First-principles data

Rh₅W in Amm2, no. 38 / r2SCAN / N(EF): 0.95 per eV per atom
CrCoS₂ in P-4m2, no. 115 / r2SCAN+rVV10 / N(EF): 0.24 per eV per atom
Ca8AuSn2 in C2/m / r2SCAN / N(EF): 0.40 per eV per atom
Ca2La3Ru in Immm / r2SCAN / N(EF): 1.18 per eV per atom
Y3Mn2Ni7 in R-3m / r2SCAN / N(EF): 0.55 per eV per atom
ZnCu₂Si in R3m, no. 160 / r2SCAN / N(EF): 0.23 per eV per atom
InAg₃La₄ in R-3m, no. 166 / r2SCAN / N(EF): 0.86 per eV per atom
Y2FeGa in P4/mmm / r2SCAN / N(EF): 0.80 per eV per atom
Nd4Rh4Ge3 in C2/c / r2SCAN / N(EF): 0.43 per eV per atom
NiSe in R-3m / r2SCAN+rVV10 / N(EF): 0.74 per eV per atom
Zn₁₁CuSc in C2/m, no. 12 / r2SCAN / N(EF): 0.24 per eV per atom
IrNi₃Hf₂Si₄ in P-4m2, no. 115 / r2SCAN / N(EF): 0.30 per eV per atom
V₄SiTe₈ in F-43m, no. 216 / r2SCAN+rVV10 / N(EF): 0.91 per eV per atom
Fe₂Mn₂Ti₂GeSi in P-4m2, no. 115 / r2SCAN / N(EF): 0.54 per eV per atom
Zn₅Cu₆Fe in Cmmm, no. 65 / r2SCAN / N(EF): 0.32 per eV per atom
HfCo4Ni in F-43m / r2SCAN / N(EF): 1.15 per eV per atom
Ni₁₃Er₃B₂ in P6/mmm, no. 191 / r2SCAN / N(EF): 0.50 per eV per atom
Ga₃Pt₂Pd₅ in C2/m, no. 12 / r2SCAN / N(EF): 0.28 per eV per atom
VTeSe in C2/m, no. 12 / r2SCAN+rVV10 / N(EF): 0.39 per eV per atom
Ga₂V₅Ge in I4/mcm, no. 140 / r2SCAN / N(EF): 0.33 per eV per atom
BaMgAl in Pnma / r2SCAN / N(EF): 0.99 per eV per atom
ErNiB4 in I4/mmm / r2SCAN / N(EF): 0.27 per eV per atom
Ga₄Rh₅Zr in P4/mmm, no. 123 / r2SCAN / N(EF): 0.34 per eV per atom
AlAu₅Sr in I-4m2, no. 119 / r2SCAN / N(EF): 0.31 per eV per atom
Co₂SmSi₂ in I4/mmm, no. 139 / r2SCAN / N(EF): 0.46 per eV per atom
Al₄PtBaGe₂ in R-3m, no. 166 / r2SCAN / N(EF): 0.35 per eV per atom
BaCaAg4In2 in R-3m / r2SCAN / N(EF): 0.58 per eV per atom
Co₂MgY₂ in C2/c, no. 15 / r2SCAN / N(EF): 0.38 per eV per atom
BiRh3O6 in Cmmm / r2SCAN / N(EF): 0.41 per eV per atom
LiYPd2P2 in P-3m1 / r2SCAN / N(EF): 0.39 per eV per atom
Zn₁₇Dy₂ in P6₃/mmc, no. 194 / r2SCAN / N(EF): 0.23 per eV per atom
Ru₂MgSb₂ in I4/mmm, no. 139 / r2SCAN / N(EF): 0.37 per eV per atom